RuGdGe in Pnma by r2SCAN => enthalpy of formation -0.71 eV per atom
Cr6RuRh5 in Immm by r2SCAN => enthalpy of formation -0.09 eV per atom
TiZr2 in Cmcm by r2SCAN => enthalpy of formation 0.04 eV per atom
SnIn2La2 in Cmcm by r2SCAN => enthalpy of formation -0.75 eV per atom
Na2MnCl6 in R-3 by r2SCAN+U+rVV10 => enthalpy of formation -1.48 eV per atom
PbZnO2 in Pmn21 by r2SCAN+rVV10 => enthalpy of formation -1.41 eV per atom
CaSr2SiO in P4/mmm by r2SCAN => enthalpy of formation -1.50 eV per atom
C12H8O2 in P2_1/c by r2SCAN+rVV10 => enthalpy of formation -0.07 eV per atom
SnCrCsCl6 in P312 by r2SCAN+U+rVV10 => enthalpy of formation -1.49 eV per atom
Ga8Cu3Pt2 in Cmmm by r2SCAN => enthalpy of formation -0.30 eV per atom
Mg8Ir4B in Fd-3m by r2SCAN => enthalpy of formation -0.42 eV per atom
Ba5Sr4Ca4 in Cm by r2SCAN => enthalpy of formation 0.00 eV per atom